DFT results

Task: estimate the HSE06 hybrid DFT result for CeBiHf₆Si₈O₃₂ (I4̄2m).
Answer: calculated electronic band gap 1.05 eV

Q: What does HSE06 hybrid DFT give for fluorite-type MgF2 (Fm-3m)?
A: The calculated electronic band gap is 8.70 eV.
Experiment gives MgF2 (P42/mnm) an optical gap of 11.8 eV (single crystal, approximate one-photon absorption edge).

Task: estimate the HSE06 hybrid DFT result for ordered PbZr₀.₅Ti₀.₅O₃ (P4mm).
Answer: calculated electronic band gap 3.46 eV

Task: estimate the r2SCAN meta-GGA result for dysprosium oxide (R3̄c) (remark: 4f levels left out).
Answer: calculated electronic band gap 4.83 eV
Measurements on Dy2O3 (Ia-3) find a band gap of 5.0 eV.

Q: What does an optimally tuned hybrid with spin-orbit coupling give for KTlLa₂Se₄ (P2/m)?
A: The calculated electronic band gap is 2.61 eV.

Task: estimate the HSE06 hybrid DFT result for Hf₄Sb₂Te₃S₈ (P3).
Answer: calculated electronic band gap 0.51 eV

Task: estimate the DD-RSH-CAM with spin-orbit coupling result for ordered Zn₂In₀.₇₅Ga₁.₂₅O₅ (R3m).
Answer: calculated electronic band gap 3.96 eV

Q: What does HSE06 hybrid DFT give for LaYCu₂O₂Se₂ (P4mm)?
A: The calculated electronic band gap is 2.36 eV.

Task: estimate the HSE06 hybrid DFT result for CuNi₃O₇ (Cm).
Answer: calculated electronic band gap 2.41 eV

Task: estimate the HSE06 hybrid DFT result for HfTe₄ (P4/nbm).
Answer: calculated electronic band gap 0.10 eV

Q: What does HSE06 hybrid DFT give for K₃Mo₄O₁₂ (R3̄)?
A: The calculated electronic band gap is 2.61 eV.

Q: What does DFT (PBEsol) give for Ca₂NiRu₂ (R3̄m)?
A: The calculated electronic band gap is 0.00 eV.

Task: estimate the HSE06 hybrid DFT result for magnesium hafnate (R3c).
Answer: calculated electronic band gap 6.92 eV

Task: estimate the r2SCAN meta-GGA result for ZnSbTe (Pnma).
Answer: calculated electronic band gap 0.00 eV

Q: What does HSE06 hybrid DFT give for Na2MoO2F4·H2O (P212121)?
A: The calculated electronic band gap is 5.35 eV.

Q: What does HSE06 hybrid DFT give for AgZnGaS₃ (Cm)?
A: The calculated electronic band gap is 1.98 eV.

Q: What does HSE06 hybrid DFT give for SnV₄O₁₂ (R3̄)?
A: The calculated electronic band gap is 3.31 eV.

Task: estimate the HSE06 hybrid DFT result for RhPdAuIn₂ (Cmmm).
Answer: calculated electronic band gap 0.00 eV

Task: estimate the HSE06 with spin-orbit coupling result for beryllium telluride (P4₂/mnm).
Answer: calculated electronic band gap 2.31 eV
In experiments on BeTe (F-43m), the band gap is 2.8 eV (indirect).

Task: estimate the HSE06 hybrid DFT result for ordered GaSe₀.₂₅S₀.₇₅ (P3̄m1).
Answer: calculated electronic band gap 2.77 eV

Q: What does HSE06 hybrid DFT give for ordered NaTa₀.₅Nb₀.₅SeS (P6̄m2)?
A: The calculated electronic band gap is 0.73 eV.

Q: What does r2SCAN meta-GGA give for Ca₁₆NiS₁₅ (Im3̄m)?
A: The calculated electronic band gap is 1.57 eV.

Q: What does r2SCAN meta-GGA give for GdMg₁₁FeSi₁₁O₃₆ (Pm)?
A: The calculated electronic band gap is 1.53 eV.

Task: estimate the HSE06 hybrid DFT result for ordered TaGa₂.₅Al₀.₅ (I4̄m2).
Answer: calculated electronic band gap 0.00 eV